When a 3-atom Ni cluster on monolayer h-BN (lowest form found, unreacted with the surface) is calculated with r²SCAN+rVV10 (remark: this method missed its lab check), the binding energy per atom against isolated adatoms (positive if bound) is 1.48 eV, the energy to detach one atom as an isolated adatom is 2.41 eV, the energy per atom relative to the bulk metal is 2.71 eV and the binding energy per atom against free atoms (positive if bound) is 2.14 eV.

When a 4-atom platinum cluster on the bare (001) face of β-Mo2N (lowest form found, unreacted with the surface) is calculated with PBEsol (remark: the same calculation in r2SCAN+rVV10 missed its lab check; a much lower form may have been missed), the binding energy per atom against isolated adatoms (positive if bound) is -0.14 eV and the energy per atom relative to the bulk metal is 0.13 eV.

We ran r²SCAN+rVV10 on Al4 cluster adsorbed on monolayer MoS2 (lowest form found, unreacted with the surface) (remark: this method missed its lab check) and found that its binding energy per atom against isolated adatoms (positive if bound) is 0.65 eV, its energy to detach one atom as an isolated adatom is 1.38 eV, its energy per atom relative to the bulk metal is 1.56 eV, its binding energy per atom against free atoms (positive if bound) is 2.18 eV and its energy to split into adsorbed clusters of 2 and 2 atoms is 1.88 eV.

When a 2-atom Pt cluster on Ru(0001), with a quarter layer of O in hcp hollows (2×2) (lowest form found, unreacted with the surface) is calculated with RPBE (remark: the same calculation in r2SCAN+rVV10 missed its lab check; rests on an intact structure that is metastable against reacting with the surface), the binding energy per atom against isolated adatoms (positive if bound) is 0.03 eV, the energy to detach one atom as an isolated adatom is 0.06 eV, the energy per atom relative to the bulk metal is 0.88 eV and the binding energy per atom against free atoms (positive if bound) is 3.95 eV.

We ran r²SCAN+rVV10 on Cu_2 supported on the 0.5 ML (2×1) phase of O chemisorbed in the threefold hollows of Mo(110) (lowest form found, unreacted with the surface) (remark: this method missed its lab check; rests on an intact structure that is metastable against reacting with the surface) and found that its binding energy per atom against isolated adatoms (positive if bound) is 0.20 eV, its energy to detach one atom as an isolated adatom is 0.40 eV, its energy per atom relative to the bulk metal is 0.93 eV and its binding energy per atom against free atoms (positive if bound) is 3.21 eV.

When Cu6 cluster adsorbed on the bare TiN(111) surface with Ti termination (lowest form found, unreacted with the surface) is calculated with PBEsol (remark: the same calculation in r2SCAN+rVV10 missed its lab check; a larger cell may hold a lower, longer shape; the program warned about an electronic state; the slab's magnetism may be an artefact), the binding energy per atom against isolated adatoms (positive if bound) is 0.29 eV and the energy to detach one atom as an isolated adatom is 0.42 eV.

When a 3-atom Pt cluster on the bare MgO(100) surface (lowest form found, unreacted with the surface) is calculated with rev-vdW-DF2 (remark: the same calculation in r2SCAN+rVV10 missed its lab check), the binding energy per atom against isolated adatoms (positive if bound) is 0.94 eV, the energy to detach one atom as an isolated adatom is 2.00 eV and the energy per atom relative to the bulk metal is 2.31 eV.

We ran PBEsol on the Rh3 cluster on a (101)-oriented α-cristobalite SiO2 substrate with an areal density of 4.9 Si-CH3/nm² (lowest form found, unreacted with the surface) (remark: the same calculation in r2SCAN+rVV10 missed its lab check; an atom lies within the surface; rests on an intact structure that is metastable against reacting with the surface) and found that its binding energy per atom against isolated adatoms (positive if bound) is 0.62 eV and its energy to detach one atom as an isolated adatom is 1.28 eV.

We ran rev-vdW-DF2 on a 6-atom Ag cluster on bare β-Si3N4(0001) (lowest form found, unreacted with the surface) (remark: the same calculation in r2SCAN+rVV10 missed its lab check; the surface is metastable, as it has a lower form) and found that its binding energy per atom against isolated adatoms (positive if bound) is 0.37 eV, its energy to detach one atom as an isolated adatom is 0.48 eV, its energy per atom relative to the bulk metal is 0.33 eV, its binding energy per atom against free atoms (positive if bound) is 2.43 eV, its energy to split into adsorbed clusters of 4 and 2 atoms is 0.50 eV and its energy to split into adsorbed clusters of 3 and 3 atoms is 0.59 eV.

We ran RPBE on a 5-atom Sb cluster on bare tetragonal W2N(001), of the β-Mo2N type (lowest form found, unreacted with the surface) (remark: the same calculation in r2SCAN+rVV10 missed its lab check; the surface is metastable, as it has a lower form) and found that its binding energy per atom against isolated adatoms (positive if bound) is -0.58 eV, its energy to detach one atom as an isolated adatom is -0.40 eV, its binding energy per atom against free atoms (positive if bound) is 3.61 eV and its energy to split into adsorbed clusters of 3 and 2 atoms is 1.44 eV.

When a 2-atom Ta cluster on bare cubic TaN(100), distorted (lowest form found, unreacted with the surface) is calculated with r²SCAN+rVV10 (remark: this method missed its lab check; rests on an intact structure that is metastable against reacting with the surface; the slab's magnetism may be an artefact; a soft, vacancy-free slab, unlike the real crystal), the binding energy per atom against isolated adatoms (positive if bound) is 0.92 eV, the energy to detach one atom as an isolated adatom is 1.84 eV, the energy per atom relative to the bulk metal is 2.29 eV and the binding energy per atom against free atoms (positive if bound) is 6.01 eV.

We ran rev-vdW-DF2 on Ta3 cluster adsorbed on monolayer WS2 (lowest form found, unreacted with the surface) (remark: the same calculation in r2SCAN+rVV10 missed its lab check; rests on an intact structure that is metastable against reacting with the surface) and found that its binding energy per atom against isolated adatoms (positive if bound) is 2.54 eV, its energy per atom relative to the bulk metal is 3.47 eV and its binding energy per atom against free atoms (positive if bound) is 4.79 eV.

When Cu_2/Si(100)-p(2×2), clean, asymmetric dimers (lowest form found, unreacted with the surface) is calculated with r²SCAN+rVV10 (remark: this method missed its lab check; may include a change of the surface itself), the binding energy per atom against isolated adatoms (positive if bound) is 0.10 eV, the energy to detach one atom as an isolated adatom is 0.19 eV, the energy per atom relative to the bulk metal is 0.60 eV and the binding energy per atom against free atoms (positive if bound) is 3.53 eV.

We ran r²SCAN+rVV10 on the m-HfO2(-111)-supported In_6 cluster (bare support) (lowest form found, unreacted with the surface) (remark: this method missed its lab check; a larger cell may hold a lower, longer shape; the flat form isn't level) and found that its binding energy per atom against isolated adatoms (positive if bound) is 0.59 eV, its energy to detach one atom as an isolated adatom is 0.84 eV, its binding energy per atom against free atoms (positive if bound) is 2.13 eV, its energy to split into adsorbed clusters of 4 and 2 atoms is 1.29 eV and its energy to split into adsorbed clusters of 3 and 3 atoms is 1.12 eV.

When Fe6 cluster adsorbed on monolayer WSe2 (lowest form found, unreacted with the surface) is calculated with rev-vdW-DF2 (remark: the same calculation in r2SCAN+rVV10 missed its lab check; a much lower form may have been missed), the binding energy per atom against isolated adatoms (positive if bound) is 1.41 eV, the energy to detach one atom as an isolated adatom is 2.20 eV, the energy per atom relative to the bulk metal is 2.08 eV, the binding energy per atom against free atoms (positive if bound) is 2.95 eV and the energy to split into adsorbed clusters of 3 and 3 atoms is 3.23 eV.

When a 3-atom Ir cluster on bare C54-TiSi2(001) (lowest form found, including any reaction with the surface) is calculated with RPBE (remark: the same calculation in r2SCAN+rVV10 missed its lab check; may include a change of the surface itself; it reacts with the surface, and a lower structure may well be missing; the thin slab distorts; the surface is metastable, as it has a lower form), the binding energy per atom against isolated adatoms (positive if bound) is -0.47 eV, the energy per atom relative to the bulk metal is -0.54 eV and the binding energy per atom against free atoms (positive if bound) is 7.07 eV.

When a 2-atom Mo cluster on bare TiC(100) (lowest form found, unreacted with the surface) is calculated with PBEsol (remark: the same calculation in r2SCAN+rVV10 missed its lab check), the binding energy per atom against isolated adatoms (positive if bound) is 0.48 eV, the energy to detach one atom as an isolated adatom is 0.95 eV, the energy per atom relative to the bulk metal is 2.21 eV and the binding energy per atom against free atoms (positive if bound) is 4.91 eV.

When Pt_2/Ge(100)-p(2×2), clean, asymmetric dimers (lowest form found, including any reaction with the surface) is calculated with rev-vdW-DF2 (remark: the same calculation in r2SCAN+rVV10 missed its lab check; an atom lies within the surface; may include a change of the surface itself; it reacts with the surface, and a lower structure may well be missing), the binding energy per atom against isolated adatoms (positive if bound) is 0.69 eV.

When Rh ad-cluster of 5 atoms on Rh(111) (lowest form found, unreacted with the surface) is calculated with r²SCAN+rVV10 (remark: this method missed its lab check; the program warned about an electronic state; the slab's magnetism may be an artefact; its magnetic state differs between methods), the binding energy per atom against isolated adatoms (positive if bound) is 0.76 eV, the energy to detach one atom as an isolated adatom is 1.12 eV, the energy per atom relative to the bulk metal is 0.86 eV, the binding energy per atom against free atoms (positive if bound) is 4.92 eV and the energy to split into adsorbed clusters of 3 and 2 atoms is 1.40 eV.

When a 6-atom Mo cluster on bare Si0.5Ge0.5(100), with buckled dimers (p(2×2)) (lowest form found, unreacted with the surface) is calculated with HSE06+D3(BJ)//r²SCAN+rVV10 (remark: the same calculation in r2SCAN+rVV10 missed its lab check; may include a change of the surface itself; an atom lies within the surface; a larger cell may hold a lower, longer shape; rests on an intact structure that is metastable against reacting with the surface; the program warned about an electronic state), the binding energy per atom against isolated adatoms (positive if bound) is 0.87 eV and the binding energy per atom against free atoms (positive if bound) is 4.46 eV.

We ran rev-vdW-DF2 on Mo6 cluster adsorbed on monolayer MoSe2 (lowest form found, unreacted with the surface) (remark: the same calculation in r2SCAN+rVV10 missed its lab check; rests on an intact structure that is metastable against reacting with the surface) and found that its binding energy per atom against isolated adatoms (positive if bound) is 3.03 eV, its energy to detach one atom as an isolated adatom is 4.21 eV, its energy per atom relative to the bulk metal is 2.60 eV, its binding energy per atom against free atoms (positive if bound) is 4.16 eV, its energy to split into adsorbed clusters of 4 and 2 atoms is 4.51 eV and its energy to split into adsorbed clusters of 3 and 3 atoms is 5.46 eV.

When tungsten cluster containing 4 atoms, supported on copper(100) (lowest form found, unreacted with the surface) is calculated with PBEsol (remark: the same calculation in r2SCAN+rVV10 missed its lab check), the binding energy per atom against isolated adatoms (positive if bound) is 2.62 eV, the energy to detach one atom as an isolated adatom is 3.71 eV, the energy per atom relative to the bulk metal is 2.37 eV, the binding energy per atom against free atoms (positive if bound) is 6.78 eV and the energy to split into adsorbed clusters of 2 and 2 atoms is 3.33 eV.

We ran rev-vdW-DF2 on a supported Sn_2 cluster on hydroxylated α-Al2O3(0001) at a bridging-OH density of 15.3 nm⁻² (lowest form found, unreacted with the surface) (remark: the same calculation in r2SCAN+rVV10 missed its lab check) and found that its binding energy per atom against isolated adatoms (positive if bound) is 0.83 eV and its energy to detach one atom as an isolated adatom is 1.65 eV.

We ran RPBE on copper cluster containing 4 atoms, supported on tungsten(110) (lowest form found, unreacted with the surface) (remark: the same calculation in r2SCAN+rVV10 missed its lab check) and found that its binding energy per atom against isolated adatoms (positive if bound) is 0.13 eV, its energy to detach one atom as an isolated adatom is 0.20 eV, its energy per atom relative to the bulk metal is -0.16 eV, its binding energy per atom against free atoms (positive if bound) is 3.20 eV and its energy to split into adsorbed clusters of 2 and 2 atoms is 0.24 eV.

We ran rev-vdW-DF2 on Mn_3 on graphene (lowest form found, unreacted with the surface) (remark: the same calculation in r2SCAN+rVV10 missed its lab check; a cluster changed between flat and heaped in this method; its magnetic state differs between methods; the flat form isn't level) and found that its binding energy per atom against isolated adatoms (positive if bound) is 1.05 eV, its energy to detach one atom as an isolated adatom is 1.86 eV and its binding energy per atom against free atoms (positive if bound) is 1.24 eV.

We ran PBEsol on Mo6 cluster adsorbed on monolayer MoTe2 (lowest form found, unreacted with the surface) (remark: the same calculation in r2SCAN+rVV10 missed its lab check; an atom lies within the surface; includes the cost of raising sunken adatoms to the surface; rests on an intact structure that is metastable against reacting with the surface) and found that its binding energy per atom against isolated adatoms (positive if bound) is 0.37 eV and its energy to detach one atom as an isolated adatom is 1.60 eV.

When a 3-atom Ru cluster on the bare AlN(10-10) surface (lowest form found, unreacted with the surface) is calculated with PBEsol (remark: the same calculation in r2SCAN+rVV10 missed its lab check; the flat form isn't level), the binding energy per atom against isolated adatoms (positive if bound) is 0.89 eV, the energy to detach one atom as an isolated adatom is 0.88 eV, the energy per atom relative to the bulk metal is 2.88 eV and the binding energy per atom against free atoms (positive if bound) is 4.88 eV.

We ran PBEsol on a 6-atom Au cluster on Ta(110) (lowest form found, unreacted with the surface) (remark: the same calculation in r2SCAN+rVV10 missed its lab check) and found that its binding energy per atom against isolated adatoms (positive if bound) is 0.02 eV, its energy to detach one atom as an isolated adatom is 0.02 eV, its energy per atom relative to the bulk metal is -0.87 eV, its binding energy per atom against free atoms (positive if bound) is 4.60 eV, its energy to split into adsorbed clusters of 4 and 2 atoms is 0.10 eV and its energy to split into adsorbed clusters of 3 and 3 atoms is 0.12 eV.

We ran r²SCAN+rVV10 on ZnO(10-10)-supported Pt_5 (clean surface, wurtzite phase) (lowest form found, unreacted with the surface) (remark: this method missed its lab check) and found that its binding energy per atom against isolated adatoms (positive if bound) is 1.38 eV, its energy per atom relative to the bulk metal is 1.64 eV and its binding energy per atom against free atoms (positive if bound) is 4.47 eV.

We ran r²SCAN+rVV10 on a 4-atom Ir cluster on bare WC(0001), ending in W (lowest form found, unreacted with the surface) (remark: this method missed its lab check; a larger cell may hold a lower, longer shape) and found that its binding energy per atom against isolated adatoms (positive if bound) is 0.26 eV, its energy to detach one atom as an isolated adatom is 0.40 eV, its energy per atom relative to the bulk metal is -0.02 eV, its binding energy per atom against free atoms (positive if bound) is 7.60 eV and its energy to split into adsorbed clusters of 2 and 2 atoms is 1.00 eV.